Computed values

SrLaCu2As2 (P-3m1)
functional: HSE06
theoretical band gap: 0.00 eV

Y5Ge3 (P6_3/mcm), substitutional Bi on the Y site (8-fold site), 1 in 20
functional: PBEsol
electronic DOS in a window of about ±0.4 eV centered on the Fermi energy: 0.662 states/eV per atom